DFT results

CoPt$_{4}$Ni$_{2}$Cu (P4mm, #99) was studied in optPBE-vdW, where its net magnetic moment equals 0.56 μB per atom.
Within vdW-DF2, Nb$_{6}$Co$_{7}$ μ phase (at a pressure of 20 GPa) is found to have a net magnetic moment of 0.03 μB per atom.
CaZrN$_{2}$ (R$\bar{3}$m, #166) was studied in LDA, where its volume equals 12.8 Å³ per atom.
HfZrSn$_{2}$Se$_{2}$Te$_{6}$ (Pm, #6) was studied in rev-vdW-DF2, where its density of states within about 0.4 eV of the Fermi level equals 0.472 states/eV per atom.
ScGe2 (Cmcm) was studied in PBEsol, where its formation energy equals -0.66 eV per atom.
Within r²SCAN, ZnSnO3 (P4/mbm) is found to have a formation energy of -1.41 eV per atom.
Within HSE06+D3(BJ), C20H12F2N4O4 (C2/c) (+1% biaxial strain in the (100) plane) is found to have a theoretical smallest direct gap of 2.520 eV.
ZnWO$_{4}$ (C2, #5) was studied in PBEsol, where its energy relative to the P2/c order equals 139.8 meV/atom.
Ag$_{9}$Cu$_{3}$Sn$_{4}$ (Pm, #6) (biaxially strained by -3% in the (010) plane) was studied in r²SCAN, where its longest distance from Ag to its first shell of neighbours equals 3.066 Å and its strain normal to the (010) plane equals 3.361 %.
Within LDA, AsSb2S4 (R-3m) (remark: doubtful: it includes the strain energy of another functional's geometry) is found to have a formation energy of -0.27 eV per atom.
Ag$_{3}$P$_{11}$ (Cm, #8) was studied in PBE0, where its theoretical band gap equals 2.17 eV.
Within PBEsol, InGaPSb (P2221) is found to have a volume of 26.8 Å³ per atom.
Rb$_{2}$TeCl$_{4}$I$_{2}$ (I4/m, #87) was studied in PET-OMat-S (machine-learned potential), where its bulk modulus equals 6 GPa.
Within LDA, Ca$_{2}$Pt$_{4}$AgSb$_{3}$ (P$\bar{4}$m2, #115) (remark: doubtful) is found to have a density of states within about 0.2 eV of the Fermi level of 0.421 states/eV per atom.
Within mBJ, BiSbOS2 (Cmc21) is found to have a theoretical smallest direct gap of 1.552 eV.
Within PET-MAD-S 1.6 (machine-learned potential), Bi$_{2}$GaS$_{4}$I (C2/m, #12) (remark: without LO-TO splitting) is found to have a highest zone-center phonon frequency of 332 cm⁻¹.
Within HSE06, UIrSi (Pnma, #62) (biaxially strained by +1.5% in the (001) plane) is found to have a theoretical band gap of 0.00 eV.
Within r²SCAN+D3(BJ), ZrNbSn$_{2}$S$_{8}$ (Pm, #6) is found to have a lattice constant a of 6.431 Å, a lattice constant b of 3.600 Å, a lattice constant c of 11.71 Å, a density of 4.152 g/cm³, a mean distance to the nearest neighbour of 2.507 Å and a β of the conventional cell of 90.38 °.
B20 CoSi (biaxially strained by -3% in the (110) plane) was studied in N12, where its energy relative to the unstrained cell equals 26.89 meV/atom and its mean in-plane stress, positive in tension equals -13.51 GPa.
La$_{4}$SeS$_{3}$O$_{4}$ (Cm, #8) (at a pressure of 4 GPa) was studied in PET-MAD-S 1.6 (machine-learned potential), where its volume equals 18.9 Å³ per atom.
Cd$_{2}$Hg$_{2}$Se$_{3}$Te (P3m1, #156) was studied in PET-MAD-S 1.6 (machine-learned potential), where its lowest optical phonon at the zone centre (negative if imaginary) equals 15.71 cm⁻¹.
Within LDA, W$_{3}$S$_{2}$Se$_{4}$ (P3m1, #156) ([11$\bar{2}$0] axis strained uniaxially by +1.5%) is found to have a mean electron effective mass of 0.40 electron masses.
Within RPA@r²SCAN, NaCl-type HgSe (initially I4/mmm) is found to have an energy relative to the rocksalt structure of -0.30 meV/atom.
Ba2AlNbO6 (Fm-3m) (+2% biaxial strain in the (111) plane, other dimensions held) was studied in HSE06+BSE, where its binding energy of the lowest direct exciton equals 0.764 eV and its refractive index at 589 nm with excitons equals 2.255.